First-principles data

When RbMg4Sb3 [P4/mmm] is calculated with PBE0, the shear modulus (Hill average) is 11.82 GPa, the Young's modulus (Hill average) is 30.19 GPa, the elastic constant C11 is 63.39 GPa, the elastic constant C12 is 9.08 GPa, the elastic constant C13 is 8.58 GPa and the elastic constant C33 is 32.90 GPa.
We ran vdW-DF on hexagonal Sc3IrCu2Al3 [P-62m, hexagonal] and found that its density of states within about 0.2 eV of the Fermi level is 0.926 states/eV per atom.
When orthorhombic Nb6Cr2Sn [Imm2, orthorhombic] is calculated with r2SCAN meta-GGA, the longest distance from Nb to its first shell of neighbours is 3.503 Å.
We ran DFT (PBEsol) on MoTi3S6Se2 [C2/m] and found that its volume is 18.6 Å³/atom.